TASK run on a regular Si-Si bond with added 2 H near the interface of SiO2 on Si0.5Ge0.5(001) strained to Si, 1.6 Å into the Si0.5Ge0.5 from interface 1 (remark: one site in one model; one charge is only metastable; the passivant doesn't stay bonded at the defect; the defect moves or rebonds away from this site; its rebonding leaves an atom further out short of a bond; its depth differs with its charge; the same calculation in HSE06 missed its lab check) finished: Et − Ev (+2/+1), Si0.5Ge0.5 = -0.78 eV